Calculations on GeTe (P213) (carriers: holes) with HSE06 yield a HSE06 hole effective mass along the lightest direction of 0.17 m0, a m_h* in the heaviest direction (HSE06) of 0.17 m0, an assured hole density-of-states effective mass (HSE06) of 0.75 m0, a p-type Fermi surface complexity factor calculated with the HSE06 hybrid functional of 28.2, an assured p-type complexity factor at the HSE06 level of 4.6 and a minimum vertical separation between the two highest valence bands near the VBM (HSE06) of 0.01 eV.

Calculations on Sn₄ZnCu₃Lu₄ (P-43m) with phonons alone in r2SCAN, at 300 K yield an electron mean free path λ at room temperature (r2SCAN) of 17.2 nm.

Calculations on Pd₄CuO₅ (P4₂/m) (gap: HSE06, wavelength: 365, period: 100, width: 30, height: 150) with Meep, on r2SCAN+U yield a wire-grid polarisation extinction ratio for 365 nm light of 18.7 dB and a transmission of the wire grid at 365 nm of 66 %.

With r2SCAN+U, we obtain for MgMnF4 (Cmmm) (remark: the magnetic order is undecided) a maximum atomic magnetic moment μ_max of 4.27 μ_B, a saturation magnetic polarisation J_s of 0.81 T and a magnetic energy difference ΔE = E_other − E_FM (lowest-energy other order) of 0.0 meV per magnetic atom.